First-principles data

hexagonal ErNb [P-6m2], on the lattice of ErHf; DFT (PBEsol); density of states within about 0.2 eV of the Fermi energy 4.177 states/eV per atom; mean Fermi velocity ⟨v_F⟩ 1.000 10⁵ m/s; spin polarisation in the vicinity of the Fermi level -66.01 %; maximum site-projected spin moment 2.501 μ_B
cubic CaVO3 [Pm-3m], at 2.5 GPa; DFT (PBEsol); density of states within about 0.2 eV of the Fermi energy 0.292 states/eV per atom; spin polarisation in the vicinity of the Fermi level 10.79 %; maximum site-projected spin moment 0.207 μ_B
Pt5NiGe3Si [Amm2], +2.25% shear strain between [010] and [100]; DFT (PBE); density of states within about 0.2 eV of the Fermi energy 0.404 states/eV per atom; strain energy E_s 1.345 meV per atom; σ_shear 1.254 GPa
rhombohedral AlCu [R-3m]; DFT (PBEsol); density of states within about 0.2 eV of the Fermi energy 0.307 states/eV per atom; mean Fermi velocity ⟨v_F⟩ 9.639 10⁵ m/s; energy relative to the P-1 phase 115.1 meV per atom
orthorhombic TiNbGe2 [Cmmm], at 5 GPa; r2SCAN meta-GGA; density of states within about 0.2 eV of the Fermi energy 0.459 states/eV per atom; mean Fermi velocity ⟨v_F⟩ 4.496 10⁵ m/s
monoclinic Ni3Sn4 [C2/m]; DFT-LDA; density of states within about 0.2 eV of the Fermi energy 0.414 states/eV per atom
tetragonal WTcO6 [P4/mmm]; LAK; density of states within about 0.2 eV of the Fermi energy 0.205 states/eV per atom
C54 TiSi2 [Fddd], +2% uniaxial strain along [001]; DFT (PBEsol); density of states within about 0.2 eV of the Fermi energy 0.388 states/eV per atom
tetragonal Ni2Au3Al3 [P4mm]; r2SCAN meta-GGA; density of states within about 0.2 eV of the Fermi energy 0.348 states/eV per atom
orthorhombic W2MoSi6 [Immm]; DFT (PBE); density of states within about 0.2 eV of the Fermi energy 0.091 states/eV per atom
tetragonal MgCdZn2O4 [P4mm], on the lattice of MgCdSn2O4; r2SCAN+rVV10; density of states within about 0.2 eV of the Fermi energy 0.079 states/eV per atom
cubic perovskite SrNbO3; DFT (PBE) (remark: doubtful); density of states within about 0.2 eV of the Fermi energy 0.239 states/eV per atom
orthorhombic ordered W0.5Mo0.5Ni [Pmm2], -0.8% biaxial strain in the (100) plane; DFT-LDA; density of states within about 0.2 eV of the Fermi energy 0.847 states/eV per atom
hexagonal Cu2In [P63/mmc], on the lattice of Au2In; rev-vdW-DF2; density of states within about 0.2 eV of the Fermi energy 0.313 states/eV per atom
hexagonal TaWSe4 [P-6m2]; r2SCAN+rVV10; density of states within about 0.2 eV of the Fermi energy 0.411 states/eV per atom
SrTaO2Se [P4/mmm]; DFT (PBEsol); density of states within about 0.2 eV of the Fermi energy 0.309 states/eV per atom